First-principles data

| crystal | case | functional | remark | log10 of the rate constant in cm³ molecule⁻¹ s⁻¹ (100 °C, high-pressure limit) | log10 of the rate constant in cm³ molecule⁻¹ s⁻¹ (200 °C, high-pressure limit) | log10 of the rate constant in cm³ molecule⁻¹ s⁻¹ (300 °C, high-pressure limit) | log10 of the rate constant in cm³ molecule⁻¹ s⁻¹ (400 °C, high-pressure limit) |
|---|---|---|---|---|---|---|---|
| the gas-phase reaction Hf(CH3O)3Cp + cyclo[OSiH2OSiH2OSiH2] → Hf(OSiH2OSiH2OSiH2(cyclo[CHCHCHCHCH]))(CH3O)3 | second reactant: a molecular model of a siloxane ring of three Si; surface modeled: silica | transition-state theory with Eckart tunneling on PBE0-D3(BJ)//ωB97X-D3(BJ) | not checked against measurements | -33.6 | -29.9 | -27.5 | -25.7 |